Compound  Symmetry  Method  Result
SrYMn2O6  P21/m  r2SCAN  density 5.73 g/cm3; cohesive energy Ec 5.76 eV/atom; density of states at the Fermi energy 0.135 per eV per atom
orthorhombic PtRb2As2  Cmcm, no. 63  PBE  volume 32.1 A^3/atom